Calculated properties

Calculations on PdSrAs in P6₃/mmc (cell parameters taken from SrPdP) with optB88-vdW (remark: without LO-TO splitting) yield a highest phonon wavenumber at q = 0 (without LO–TO splitting) of 269 cm^-1.
Calculations on Pt2CuAl in Pmmm with MACE-MPA-0 (machine-learned potential) (remark: without LO-TO splitting) yield a highest phonon wavenumber at q = 0 (without LO–TO splitting) of 257 cm^-1.